DFT results

LAK on r²SCAN geometries gives AlSb (F-43m) with 6.25% of the Sb atoms replaced by Si (1.1×10²¹ cm⁻³) (neutral dopants in a periodic supercell, lattice constants fixed at the undoped r2SCAN+rVV10 values, without SOC) (remark: not checked against measurements) an Ec(L) − E_CBM in the undoped host of 0.216 eV, a change in L-valley energy upon doping, measured from the conduction band edge of 0.001 eV, a Γ-valley energy relative to the conduction band minimum in the undoped host of 0.706 eV and a doping-induced change in the conduction valley offset EΓ − Ec of -0.012 eV.
RPBE//rev-vdW-DF2 gives IrF on N-precovered Ir(111) (3.9 N/nm²) (surface cell area 1.03 nm²) (remark: the same calculation in rev-vdW-DF2 missed its lab check on clean surfaces) a ΔEf (vs. Ir(s), HF(g), H2(g)) of 1.32 eV and a weakening of adsorption relative to the clean surface (positive if weaker) of 0.62 eV.
PBE0-D4//rev-vdW-DF2 predicts that solid C9H27B3N6 (SMILES CN(C)B1N(C)B(N(C)C)N(C)B(N(C)C)N1C) (P-1 molecular crystal with 2 formula units in the primitive unit cell) (remark: the same calculation in rev-vdW-DF2 missed its lab check on differences between like compounds) has a molar enthalpy of sublimation at T = 298 K of 91.9 kJ/mol.
rev-vdW-DF2//r²SCAN+rVV10 gives the etch step *AlCl + Cl2(g) → *AlCl-Cl + Cl (on 1 Al), where Cl is shared with Al (Cl2 splitting its Cl-Cl bond; once the site has reacted with 1 Cl2) on clean AlN(10-10) surface (0.93 nm² surface cell) (remark: not checked against measurements) an initial-state adsorption energy Ead (negative for binding) of -1.10 eV.
BEEF-vdW on rescaled rev-vdW-DF2 geometries predicts that Nb_Si in Mo3Si(110) (Si-terminated, top-plane site) (remark: the same calculation in rev-vdW-DF2 missed its lab check on pure metals) has a substitution energy of Nb for Si relative to bulk Nb and bulk Si of 2.14 eV and a segregation energy relative to the equivalent site 3.2 Å below the surface (negative if this site is favored) of 0.19 eV.
DD-r²SCAN predicts that a Lu-for-Hf substitution next to a Ti-for-Hf substitution in monoclinic HfO2 in P2_1/c (most favourable atomic arrangement for each defect charge) (remark: the supercell may bias an open shell's anisotropy; not checked against measurements) has a slope of defect formation energy vs. (001) biaxial tensile strain, charge state +1, Fermi level at VBM of -42 meV/% and a first derivative of the defect formation energy with respect to tensile strain, [100] uniaxial stress, q = +1, Fermi level pinned at the top of the valence band of -11 meV/%.
HSE06 hybrid DFT gives a Ta-for-Sn substitution next to a missing Sn atom in cassiterite (SnO2) (most favourable atomic arrangement for each defect charge) (remark: not checked against measurements) an Ω_rel for q = -2 with EF at the valence-band maximum of 6.8 Å^3 and a relaxation volume in charge state -2 with the Fermi level at the conduction band minimum of -10.9 Å^3.
HSE06 hybrid DFT gives a Si atom (bonded to 1 O at 1.66 Å, 1 S at 2.12 Å and 2 Si at 2.34 to 2.35 Å; bonded to the added S; 1.2 Å into the Si from the interface) at a regular Si-Si bond with added S (charge 0; 0.9 Å into the Si from the interface) in a stack of nitrided Si(001)/SiO2 stack (remark: one small model of the interface) an IAO partial charge on Si in the ground state of 0.72 e.
ωB97M-V//ωB97X-D3(BJ) gives the gas-phase dissociation VH(OEt)3⁺ (rearranged) → V(OEt)3 + H⁺ (remark: not checked against measurements) an E_diss at 0 K of 9.50 eV.
ωB97M-V/SMD//B3LYP-D4 gives the aqueous cleavage of the Ti-O bond of TiF3-OTi(OH)3 (a cluster model of TiO2) by F⁻ (3 further explicit waters, etchant at 1 mol/L, a path on which the metal first binds the new group) (remark: this method missed its lab check; includes the metal's uptake of water; the metal may hold too few waters; forms with a further bridge, which can be much lower, were left out) an electronic energy ΔE of the product complex referenced to the free reactants of -132.4 kJ/mol.
ωB97M-V/SMD//B3LYP-D4 predicts that the aqueous reaction GeH3-OH + H3O⁺ (acid hydrolysis of the Ge-O bond) (explicit solvation by 3 further H2O, 1 mol dm⁻³ etchant, by an associative mechanism) (remark: this method missed its lab check) has a ΔG‡ at 25 °C (maximum rise in G from the reactants or any prior minimum) of 34.2 kJ/mol, a log10 of the per-bond transition state theory rate in s⁻¹ at 25 °C in 1 M etchant of 6.8 and a common logarithm of the per-bond second-order rate constant k2 in L mol⁻¹ s⁻¹ (Eyring theory, 25 °C, infinite dilution) of 6.8.
PBEsol on r²SCAN geometries gives a Cu interstitial defect in N3 Ta4 in I4/mmm (NaCl-derived structure with ordered structural vacancies) (remark: not checked against measurements) a Cu defect formation energy (reference: elemental bulk Cu) of 3.19 eV.
PBEsol on HSE06 geometries predicts that a Pd-for-Si substitution in beta-Si3N4 (charge -2, spin 1, about Cs symmetry, nucleus: Si with 4 N at 1.66 to 1.75 Å, 3.19 Å from the atom with the most spin, mean of 2 alike) (remark: the isotropic part lacks core polarization) has a Si-29 contact hyperfine constant of 3.17 MHz and an anisotropic ²⁹Si hyperfine constant b (A∥ = a + 2b) of -0.73 MHz.
rev-vdW-DF2 predicts that Ni(EtCp)2 adsorbed on Ni/Si-terminated NiSi(111) precovered with 1.3 (EtCp) per nm² (1.54 nm² cell) has a shortest adsorbate-to-substrate C–Si bond distance of 1.98 Å, a longest C–C bond in the adsorbed species of 1.55 Å and a maximum Ni–C bond distance in the adsorbate of 2.15 Å.
ωB97M(2) with measured sublimation enthalpies and rev-vdW-DF2's formation energy of the solid gives the reaction 5 MoH2Cp2(g) + 9 SiH2Cl2(g) → Mo5Si3(s) + 10 CpH(g) + 6 SiHCl3(g) + 6 H2(g) (remark: the same calculation in ωB97M-V missed its lab check) a ΔH_rxn(298 K) of -2.47 eV.
r²SCAN on HSE06 geometries gives a missing P atom next to a H interstitial defect in Ga1 P1 (charge +1, spin 1/2, about Cs symmetry, nucleus: Ga with 4 P at 2.36 to 2.38 Å, 3.87 Å from the atom with the most spin, mean of 2 alike) (remark: this charge is never the stable one) a net unpaired spin inside the atomic Voronoi polyhedron of 0.015 electrons.
r²SCAN-D4//ωB97X-D3(BJ) predicts that the gas-phase protolysis WCl6 + CH3CH2OH → W(CH3CH2O)Cl5 + HCl (remark: the same calculation in ωB97M-V missed its lab check on transition metals' reaction enthalpies) has a ΔH of reaction at 298 K of -62.4 kJ/mol.
DD-PBE0 on HSE06 geometries gives a Zn-for-La substitution in hexagonal La2O3 (charge +2, spin 3/2, about C3v symmetry, nucleus: O with 4 La at 2.29 to 2.47 Å, 4.93 Å from the atom with the most spin, mean of 3 alike) (remark: a lower, rearranged state exists; the ground state is unsure) an isotropic ¹⁷O hyperfine constant A_iso of -1.00 MHz, a ¹⁷O dipolar hyperfine coupling T (A∥ = a_iso + 2T) of -1.14 MHz, an electric quadrupole interaction constant eQV_zz/h of O-17 of -0.45 MHz and a net unpaired spin inside the atomic Voronoi polyhedron of 0.020 electrons.
rev-vdW-DF2 gives the band of the O-H stretch of hydrogen-bonded OH bonded to Hf (one mode per cell) at the reacting site after the step O-H* + O-Hf(OH)3* → (O)2Hf(OH)2* + H2O (earlier: HfCl4 binds at O-H and loses Cl as HCl, then H2O replaces the grafted group's Cl with OH, releasing HCl (three times)) on hydroxylated α-Al2O3(0001), with 15.3 bridging OH per nm² (1.4 nm² cell) (remark: the product may have lower forms) an average length of the stretching bonds of 0.977 Å.
r²SCAN+rVV10 predicts that the band of the In-O stretch of OH bonded to Ga and In (mixed with the skeletal bend at OH bonded to Ga and In; skeletal bend at Mo bonded to Cl and four O; one mode per cell) at the reacting site before the step O-H* + O-MoO2Cl* → (O)2MoO2* + HCl (earlier: MoO2Cl2 binds at O-H and loses Cl as HCl) on amorphous InGaZnO4 surface model (OH coverage = 6.9 nm⁻²) (cell area 1.2 nm²) (remark: one small patch, and a learned potential made the glass) has an average length of the stretching bonds of 2.171 Å and a longitudinal interatomic force constant (Cartesian IFC) of the bond of 5.3 eV/Å².
LAK on r²SCAN geometries predicts that an O atom (bonded to 1 In and 3 Zn; 2.94 Å from the defect) at an O vacancy with one H 2.3 Å away (charge -1; as H on metal; the missing O was bonded to 1 In and 4 Zn; the metals nearest to the vacant site are Zn at 1.5 Å, Zn at 1.7 Å, Zn at 2.0 Å, Zn at 2.4 Å and In at 2.4 Å) in a-InZnO (In:Zn = 1:5) (remark: such values missed their lab check; a learned potential made the glass; it may ionize in a larger cell; metals trap two of the electrons, and in HSE06 such forms are almost never as stable as charge +1) has an oxygen-17 quadrupolar coupling C_Q of -2.70 MHz.
r2SCAN meta-GGA predicts that MgZnO2 (Pmc21) with 12.5% of the Mg sites occupied by Ge (2.6×10²¹ cm⁻³) (long-range-ordered alloy, regularly spaced neutral dopants, constrained to the pristine r2SCAN cell, no SO coupling) (remark: not checked against measurements; the host is distorted throughout the cell; the valence band edge is ill-defined) has an Ev(doped) − Ev(undoped) for the lowest sublevel of the split edge of -0.268 eV, a spectral weight w of the lowest-lying state split from the VB edge of 46 %, a shift caused by doping in the second lowest of the levels split from the top of the valence band of 0.179 eV and a spectral weight of the second-lowest sublevel of the split valence band edge of 34 %.
r²SCAN+rVV10 on rescaled r²SCAN geometries gives a N interstitial defect in O2 Ru1 in P4_2/mnm (N on the O site with the host atom pushed off it, p(NH3) = p(H2) = 1 bar, assuming no compound formation) (remark: not checked against measurements; run without spin, though r2SCAN would give the crystal moments) a log₁₀ ceq (dissolved N atoms per host atom, T = 100 °C) of -58.8, a log₁₀ ceq (dissolved N atoms per host atom, T = 400 °C) of -31.8 and a log₁₀ ceq (dissolved N atoms per host atom, T = 800 °C) of -19.1.
r2SCAN meta-GGA gives an O atom (bonded to 2 Ga and 1 Zn; 3.50 Å from the defect) at an O vacancy holding one H (charge -1; as H on metal; the missing O was bonded to 3 Ga and 1 Zn; nearest metals Ga at 1.5 Å, Ga at 1.8 Å, Zn at 2.2 Å, Ga at 2.4 Å and Zn at 3.4 Å) in amorphous In-Ga-Zn oxide (In:Ga:Zn = 1:4:1) (remark: not checked against measurements; a learned potential made the glass; it may ionize in a larger cell; metals trap two of the electrons, and in HSE06 such forms are almost never as stable as charge +1; without the cell's charged background, about 0.2 eV higher per unit of positive charge; with the core hole its sign may differ) an initial-state O 1s core-level shift (CLS) from the mean O binding energy in the defect-free film of -0.61 eV and an initial-state oxygen 1s core-electron binding energy minus that of the same atom without the defect of -0.01 eV.
rev-vdW-DF2 gives the band of the rock of CH3 bonded to C (the 2nd highest in wavenumber of 3 such; one mode per cell) at the reacting site after the step AlMe2(OiPr) → AlMe(OiPr)* + Me* on pristine Mo(110) (cell area 1.1 nm²) (remark: not checked against measurements; the product may have lower forms) a per-cell infrared absorption intensity for light polarized normal to the surface of 1.4 km/mol.
PBEsol + harmonic transition-state theory on rescaled r²SCAN geometries and vibrations predicts that P interstitial migration in Al1 Os1 in Pm-3m (p(PH3) = p(H2) = 1 bar, assuming a dilute solution and no compound formation) (remark: not checked against measurements) has a log10 P (permeability in atoms/m/s, T = 100 °C) of -30.0, a log10 P (permeability in atoms/m/s, T = 400 °C) of -6.3 and a log10 P (permeability in atoms/m/s, T = 800 °C) of 4.8.
RPBE gives Ni2 Si1 in Pnma (structure type Co2Si, lattice parameters b < a < c, [001] tensile test under uniaxial stress conditions) a true stress at 20.3% elongation of 12.9 GPa and a true stress at 22.5% elongation of 5.73 GPa.
r2SCAN meta-GGA predicts that TaAl3 in I4/mmm (D022 structure, under a constant hydrostatic pressure of 8 GPa, in tension along [001], other stresses relaxed, stress and strain counted from the hydrostatic state) has a minimum eigenvalue of the acoustic tensor at 15% tensile strain of 37.1 GPa.
r2SCAN meta-GGA predicts that a Zn atom (with a share of the trapped electrons; neighbours O at 2.04, 2.05 and 2.11 Å; nearest metal Zn at 2.58 Å; 1.67 Å from the defect) at an O vacancy (charge 0; the missing O was bonded to 3 Zn; nearest metals Zn at 1.6 Å, Zn at 1.7 Å, Zn at 2.1 Å, Zn at 3.0 Å and Zn at 3.0 Å) in amorphous phase of In-Ga-Zn-O with 1:1:4 cation stoichiometry (remark: not checked against measurements; a learned potential made the glass; with the core hole its sign may differ) has an initial-state Zn 1s core-level shift (CLS) from the mean Zn binding energy in the defect-free film of 0.49 eV and an initial-state zinc 1s core-electron binding energy minus that of the same atom without the defect of 0.59 eV.
r²SCAN molecular dynamics predicts that the indium recoil atom in As2 Ga1 In1 (CuAu-ordered zinc blende, PKA bonded to 4 As, 144-atom supercell, 0 K, recoil ≈3° off [111], 2° from the nearest bond direction, impact parameter 0.1 Å to the As atom 2.6 Å ahead) (remark: not checked against measurements) has an E_stored (relaxed defects, E_PKA = 10.9 eV) of 5.51 eV and an E_stored (relaxed defects, E_PKA = 11.9 eV) of 5.52 eV.
harmonic transition-state theory on optB88-vdW//rev-vdW-DF2 gives the reaction Ru(C2H5)Cp(CO)2* → Ru(C2H5)Cp(CO)* + CO* on Ru(10-15) precovered with 8.9 NH per nm² (surface cell area 1.69 nm²) (remark: the same calculation in rev-vdW-DF2 missed its lab check on clean surfaces' barriers; may be too fast, as any rise to the separated fragments isn't counted) a log10 of the forward rate constant in s⁻¹ at 200 °C of 9.7, a log10 of the forward rate constant in s⁻¹ at 300 °C of 10.4, a log10 of the forward rate constant in s⁻¹ at 400 °C of 10.9 and a log10(reaction probability per collision from the gas) at 300 °C, site blocking by the layer ignored of 0.0.
r²SCAN ΔSCF on HSE06 geometries gives a Si atom (bonded to 1 O at 1.69 Å, 1 S at 2.04 Å, 1 Si at 2.31 Å and 1 Ge at 2.32 Å; bonded to the added S; 0.7 Å into the Si0.75Ge0.25 from the Si0.75Ge0.25/SiO2 interface at the channel's upper face) at a Si dangling bond (backed by one Ge, one O and one Si) with added S (charge -1; 0.2 Å into the Si0.75Ge0.25 from the Si0.75Ge0.25/SiO2 interface at the channel's upper face) in a stack of HfO2/SiO2 on s-Si0.75Ge0.25(001) (pseudomorphic to Si) (remark: atoms' shifts narrowly missed their lab check; one small model of the interface; the alloy is an ordered stand-in; the frozen core made Si's shifts 12% too large in test molecules) a Si 2p CLS vs. the mean BE in the defect-free Si0.75Ge0.25 interior of 0.35 eV.